At the LAK on r²SCAN geometries level, an O atom (bonded to 1 In and 2 Ga; 3.16 Å from the defect) at an O vacancy (charge 0; the missing O was bonded to 2 Ga and 2 Zn; nearest metals Ga at 1.5 Å, Zn at 1.8 Å, Zn at 1.9 Å, Ga at 2.4 Å and Zn at 3.5 Å) in a-InGaZnO₄ (cooling rate 3 K/ps) (remark: such values missed their lab check; a learned potential made the glass; the sign means little, as η is near 1) shows a quadrupole coupling C_Q of ¹⁷O of -4.26 MHz.